Computed values

unsupported 6-cation-layer slab model of the rutile (P42/mnm) TiO2 (101) surface, 2×1 supercell, 2 NH3 adsorbed on each surface per 50 Å² cell by one-shot HSE06 on r2SCAN+rVV10 orbitals and geometries (remark: not checked against measurements; sensitive to the arrangement of H) -> ionisation potential shift relative to the clean slab (measured from the bulk valence band maximum, averaged over the two faces) -2.27 eV
a free-standing (-101) film of 8 cation layers cut from monoclinic (P21/c) Hf0.5Zr0.5O2, Hf and Zr in alternate planes, with 3 NH3 taken up on each face per 35 Å² cell by one-shot HSE06 on r2SCAN+rVV10 orbitals and geometries (remark: not checked against measurements; some molecules are loosely bound and turn easily; sensitive to the arrangement of H) -> ionisation potential shift relative to the clean slab (measured from the bulk valence band maximum, averaged over the two faces) -1.84 eV
free-standing (111) slab of polar orthorhombic (Pca21) HfO2 with 5 cation layers, polar along c, each face carrying 2 H2O per 45 Å² cell, with 1 H⁺ fewer on the positive face and 1 more on the negative face by one-shot HSE06 on r2SCAN+rVV10 orbitals and geometries (remark: not checked against measurements; sensitive to the arrangement of H) -> ionisation potential shift relative to the clean slab (measured from the bulk valence band maximum, averaged over the two faces) -1.06 eV
free-standing ZrO2 slab (parent phase: antipolar orthorhombic Pbca, orientation: (211), cation layers: 5), indexing cell 10.1 Å × 5.3 Å × 5.1 Å, H2O uptake of 4 per 91 Å² per side by one-shot HSE06 on r2SCAN+rVV10 orbitals and geometries (remark: not checked against measurements; sensitive to the arrangement of H) -> ionisation potential shift relative to the clean slab (measured from the bulk valence band maximum, averaged over the two faces) -1.00 eV
freestanding (100)-oriented film of θ-phase Al2O3 (C2/m, 6 cation layers thick), planes indexed in a 11.8 × 2.9 × 5.6 Å lattice, (2×1) surface mesh, loading of 2 H2O/33 Å² on each face by one-shot HSE06 on r2SCAN+rVV10 orbitals and geometries (remark: not checked against measurements; sensitive to the arrangement of H) -> ionisation potential shift relative to the clean slab (measured from the bulk valence band maximum, averaged over the two faces) -1.00 eV
substrate-free film of 10 cation layers cut parallel to (11-20) from a wurtzite-type AlN crystal (P63mc), surface loading of 1 HCl for every 27 Å² of each face by one-shot HSE06 on r2SCAN+rVV10 orbitals and geometries (remark: not checked against measurements; sensitive to the arrangement of H) -> ionisation potential shift relative to the clean slab (measured from the bulk valence band maximum, averaged over the two faces) 1.49 eV
unsupported 6-cation-layer slab model of the rutile (P42/mnm) SnO2 (101) surface, surface loading of 1 HF for every 27 Å² of each face by one-shot HSE06 on r2SCAN+rVV10 orbitals and geometries (remark: not checked against measurements; sensitive to the arrangement of H) -> ionisation potential shift relative to the clean slab (measured from the bulk valence band maximum, averaged over the two faces) 0.62 eV